Computed values

[r2SCAN-D4//ωB97X-D3(BJ)] gas-phase ion-pair formation e⁻ + SiHMe3 → SiMe3⁺ + H⁻ + e⁻ (remark: not checked against measurements): thermochemical threshold energy at 0 K = 9.42 eV